Computed values

Compound; System; Theory; Remark; Result
N_O + F near the interface of amorphous Al2O3 on amorphous InGaZnO4; z = 6.5 Å into amorphous InGaZnO4, with z = 0 at interface 1; r2SCAN; "one site in one model; one charge is only metastable; the glass itself may hold the carrier; includes a wider rearrangement of the stack; an unsure charge correction; its depth differs with its charge; the same calculation in HSE06 missed its lab check"; +5/+4 trap level above the valence band edge of amorphous InGaZnO4 -0.16 eV
an O vacancy with 2 N in place of 2 O beside it near the interface of amorphous SiO2 on amorphous InGaZnO4 (model 2); 1.3 Å into the amorphous InGaZnO4 from interface 2; HSE06; "one site in one model; the defect moves or rebonds away from this site; includes a wider rearrangement of the stack; an unsure charge correction; this method missed its lab check"; +6/+5 trap level above the valence band edge of amorphous InGaZnO4 1.52 eV